Crystal  System  Theory  Remark  Result
amorphous Si0.5Al0.37Mg0.13O1.685  -  r2SCAN+rVV10  a learned potential made the glass  Cahill-Pohl minimum thermal conductivity at 300 K 1.2 W/(m K); Cahill-Pohl minimum thermal conductivity at high temperature 1.4 W/(m K); longitudinal speed of sound 6.47 km/s; transverse speed of sound 3.69 km/s
amorphous N21W79  -  r²SCAN  a learned potential made the glass; some cells are partly ordered; this method failed its lab check  total thermal conductivity at 300 K 4.85 W/(m K); electronic thermal conductivity at 300 K 4.29 W/(m K); vibrational thermal conductivity at 300 K 0.56 W/(m K)
amorphous Al0.2857Mg0.1429O0.5714  Nb_Al center, averaged over sites  HSE06  this method missed its lab check; a learned potential made the glass  vertical level above valence band (charge +2 to +1) 4.50 eV; vertical level below conduction band (charge +2 to +1) 0.67 eV; vertical level above valence band (charge +1 to +2) 1.56 eV; vertical level below conduction band (charge +1 to +2) 3.61 eV; vertical level above valence band (charge 0 to +1) 2.30 eV; vertical level below conduction band (charge 0 to +1) 2.87 eV
amorphous Ga17Se55Te28  -  r2SCAN+rVV10  a learned potential made the glass; this method failed its lab check; its conductivities tend to be low  Allen-Feldman thermal conductivity (100 K) 0.133 W/(m K); Allen-Feldman thermal conductivity (150 K) 0.140 W/(m K); Allen-Feldman thermal conductivity (200 K) 0.142 W/(m K); Allen-Feldman thermal conductivity (250 K) 0.144 W/(m K); Allen-Feldman thermal conductivity (400 K) 0.145 W/(m K); Allen-Feldman thermal conductivity (500 K) 0.146 W/(m K)